Computed values

Compound	System	Functional	Remark	Transition level above valence band of monolayer WSe2 (+2/+1) [eV]	Transition level below conduction band of monolayer WSe2 (+2/+1) [eV]	Transition level above valence band of amorphous HfO2 (+2/+1) [eV]	Transition level below conduction band of amorphous HfO2 (+2/+1) [eV]
O vacancy near the interface of an amorphous HfO$_2$ layer on a WSe$_2$ monolayer	at a depth of 3.2 Å in amorphous HfO$_2$ from interface 1, 3-fold coordinated by Hf	HSE06+D3(BJ)	one site in one model; a nearby site is lower; a lower state of another sort isn't counted; the defect moves or rebonds away from this site; a lower structure may be missing; this method missed its lab check	1.39	0.36	3.74	1.82